Simulation summary

In2PH4I3 (P3m1)
functional: rev-vdW-DF2
magnetic moment: 0.00 μB per atom

BaPdTe (P213)
functional: r²SCAN
theoretical minimum direct band gap: 1.20 eV